Simulation summary

According to WC, CuAuLi$_8$ (I4$_1$/a, No. 88) (remark: doubtful: it includes the strain energy of another functional's geometry) has an E$_{mix}$ (ref. AuLi$_4$ and CuLi$_4$, both I4/m) of 0.391 meV/atom. At the HSEsol+SOC level, CuAu$_3$Li$_{16}$ (I4/m, No. 87) (remark: doubtful: it includes the strain energy of another functional's geometry) shows an E$_{mix}$ (ref. AuLi$_4$ and CuLi$_4$, both I4/m) of -0.077 meV/atom.